First-principles data

Formula  Space group  Case  Functional  Remark  Result
CH3N(CH2)CH3 adsorbed on Al-terminated NiAl(100)  -  -  optB88-vdW//rev-vdW-DF2  the same calculation in rev-vdW-DF2 missed its lab check  reaction energy to form it from the gases CH4, NH3 and H2 1.15 eV
AlN with dual cation substitution by Zn (16.7%) and Hf (16.7%) in the layered-hexagonal (h-BN-type) phase, layers held planar  -  wz (0001) in-plane lattice, ε∥ = -2%, 1 SQS, Al32Zn8Hf8N48  r²SCAN+rVV10  -  ECN(Al) 3.3; mean bond distance of Al to its bonded neighbours 1.798 Å; ECN(Zn) 3.1; mean bond distance of Zn to its bonded neighbours 1.893 Å; ECN(Hf) 4.0; mean bond distance of Hf to its bonded neighbours 2.005 Å
a-Al2O3-coated a-In3GaZn2O8  -  O atom (bonded to 1 H at 0.97 Å and 2 In at 2.10 to 2.15 Å; bonded to the added H; 1.1 Å into the amorphous In3GaZn2O8 from the interface) at an O vacancy with added 2 H (charge +4; 2.3 Å into the amorphous In3GaZn2O8 from the interface) in a stack  PBEsol ΔSCF on HSE06 geometries  atoms' shifts narrowly missed their lab check; one small model of the interface; includes a wider rearrangement of the stack; an unsure alignment; the passivant doesn't stay bonded at the defect; the defect has rebonded away from its first site  ΔBE(O 1s) vs. the interior mean of defect-free amorphous In3GaZn2O8 2.20 eV; O 1s initial-state shift with respect to the average binding energy in the interior of the amorphous In3GaZn2O8 without the defect 1.48 eV; O 1s final-state shift, referenced to the mean peak position in the interior of the pristine amorphous In3GaZn2O8 0.72 eV
gaseous CF2C(OH)CHC(CF3)OH  -  10 Pa in 100 Pa of N2  unimolecular rate theory on ωB97M(2)//PBE0-D3(BJ)  the same calculation in ωB97M-V missed its lab check on main-group rates; faster routes may be missing  log10 of the total first-order rate constant for one-step unimolecular decomposition, in s⁻¹, at 100 °C -12.8; log10 of the total first-order rate constant for one-step unimolecular decomposition, in s⁻¹, at 200 °C -7.2; log10 of the total first-order rate constant for one-step unimolecular decomposition, in s⁻¹, at 300 °C -3.6; log10 of the total first-order rate constant for one-step unimolecular decomposition, in s⁻¹, at 400 °C -1.0; decomposition temperature at a total one-step unimolecular rate of 0.01 s⁻¹ 360 °C
surface reaction O3_ads → O2_ads + O_ads on Ir(111) with 9.7 × 10¹⁴ cm⁻² of preadsorbed O  -  1.03 nm² surface supercell  RPBE//rev-vdW-DF2  the layer rearranges into a higher form than its reference, and a lower one may exist; the search may have missed a lower arrangement of the layer; the barrier may be too low, as DFT didn't follow the whole path; any barrier to entering the layer is left out  apparent activation barrier, referenced to the gas-phase reactant -0.57 eV
non-polar orthorhombic (Pbcn) HfO2 with Se on 1.56% of the anion sites  -  σ = 0, Hf32O63Se supercell  DFT (LDA)  not checked against measurements  smallest of the three pseudocubic lattice parameters 4.910 Å; intermediate pseudocubic lattice parameter 5.159 Å; longest pseudocubic lattice constant 5.650 Å
freestanding Hf0.5Zr0.5O2 membrane with (-111) faces and 6 cation layers, derived from the monoclinic P21/c polymorph  -  alternating Hf and Zr layers, bare, 1 Ca and 1 V_O per 44 Å² cell with Ca substituted for Hf, dopants in the outermost cation layer  PBEsol on r²SCAN+rVV10 geometries  not checked against measurements  energy of solution per Ca ion, rock-salt CaO taken up, monoclinic HfO2 given off -0.607 eV per Ca; vacuum-level step change ΔΔE_vac (doped minus undoped, dopant side minus opposite side) -0.81 eV
In-doped antipolar orthorhombic Pbca HfO2 with 6.25% In on the cation sites and 1.56% charge-compensating O vacancies on the O sites  -  lattice-matched to the polar phase's (001) plane under -2% biaxial strain, own minimum-energy orientation, cation disorder from a single Hf30In2O63 SQS  r²SCAN+rVV10  not checked against measurements  total energy relative to the ferroelectric orthorhombic (Pca2_1) film -45.0 meV per formula unit
O vacancy occupied by a single H atom in amorphous Al-Sn-Zn-O (Al:Sn:Zn = 1:2:4)  -  sample of 6 electron-trapping sites, Fermi energy at the conduction band edge  DD-PBE0  a learned potential made the glass; not checked against measurements  percentage of sites whose stable charge state is +1 67 %; percentage of sites whose stable charge state is -1 33 %
MgF2(110)  -  ligand transfer F* + SiHCl(CH3)2 → H* + SiFCl(CH3)2, which hands H to a top Mg atom (originally bonded to 5 F), 1.58 nm² cell  r²SCAN+rVV10  this method missed its lab check on barriers; a lower path may exist; the barrier may be largely the molecule's release from another site  E(TS) − E(adsorbed state) 1.63 eV; ETS − E_separated reactants 0.63 eV; activation energy of the reverse reaction, measured from an intermediate 0.07 eV
[CuI(H2O)3] + I⁻ = [CuI2(H2O)2]⁻ + H2O in water  -  -  r²SCAN-D4/SMD//B3LYP-D4 with 12 explicit outer waters  the same calculation in ωB97M-V/SMD missed its lab check; the method's mean absolute error on like measurements is 2.9 log units  base-10 logarithm of the binding constant K at 25 °C 2.4
Ge4 S3 Se1  P-1  Si in an interstitial position, chemically ordered alloy  r²SCAN+rVV10 with HSE06 band edges  a lower state may be missing  transition level ε(+2/−2) measured from the VBM 0.77 eV; transition level ε(+2/−2) measured down from the CBM 0.85 eV
reconstructed variant of F-bearing amorphous SiO2  -  one impact of a neutral 50 eV Ar atom, θ = 0°, impact point 0.1 Å from the uppermost Si atom, impact parameter 0.89 Å to an F at +0.8 Å and 0.10 Å to an Si at −0.4 Å relative to the top, Ts = 0 K, depth positive below the highest host atom, negative above  r²SCAN molecular dynamics  one trajectory, not a mean; a learned potential made the glass  kinetic energy (KE) of the substrate atoms at a simulation time of 280.9 fs 11.89 eV
bare GaN(10-10)  -  one impact of a neutral 15 eV Ar atom, incident along the normal, on a line that passes 1.79 Å from N at the top and 1.80 Å from Ga 0.3 Å below the top, slab at 0 K  r²SCAN molecular dynamics  not checked against measurements; one trajectory, not a mean  kinetic energy retained by the reflected argon 4.19 eV; ratio of outgoing to incoming kinetic energy for scattered argon 27.9 %; polar exit angle θf of scattered Ar, measured from the normal 12 deg; scattering angle of reflected Ar relative to the incident direction 168 deg
additional magnesium atom in the amorphous Pd80Si20 matrix  -  relaxation started from the biggest holes in the network, averaged over sites  PBEsol on r²SCAN geometries  not checked against measurements; a learned potential made the glass; other atoms move most in some hops  dissolution energy at the saddle point of the lowest-barrier hop, relative to bulk Mg 0.08 eV
As2Se3 in non-crystalline form  -  one H2 molecule, at the TS, bottleneck of one cell, d(center–nearest atom) = 1.98 Å in the unperturbed host, guest–host d_min = 2.56 Å for H···Se  r²SCAN+rVV10  a learned potential made the glass  net Bader charge on the molecule -0.03 e; length of the intramolecular bond (r_intra) 0.746 Å; largest single-atom displacement of the glass network 0.67 Å; strain energy of the glass network 0.22 eV